Simulation summary

Crystal; Space group; Case; Functional; Result
hafnium lead carbide (Hf3PbC2); No. 194; -; r²SCAN; bulk modulus 161 GPa
magnesium manganese nickel silicide (MgMn2Ni3Si3); No. 62; double counting: fixed, kelvin: 600; PBEsol+DMFT at 600 K with a fixed double counting; magnetic ions' share of the states at the poorer edge of the gap by DMFT, taken as 0 if there is no gap or a wide band sets it 0.0 %
L21 Co2MnSi; -; -; r²SCAN; "shear modulus 129 GPa; Young's modulus 328 GPa"
Ta4NiB4H; No. 71; -; r²SCAN; energy of formation -0.69 eV/atom